Calculated properties

1. amorphous InGaO_x (In/Ga = 1/1), O atom (bonded to 3 In and 1 Ga; 2.06 Å from the defect) at an O vacancy holding one H (charge -1; as H on metal; the missing O was bonded to 2 In and 2 Ga; nearest metals Ga at 1.9 Å, In at 2.1 Å, In at 2.2 Å, Ga at 2.3 Å and Ga at 3.6 Å): LAK on r2SCAN geometries (remark: such values missed their lab check; a learned potential made the glass; metals trap two of the electrons, and in HSE06 such forms are almost never as stable as charge +1; the sign means little, as η is near 1) oxygen-17 quadrupolar coupling C_Q -2.41 MHz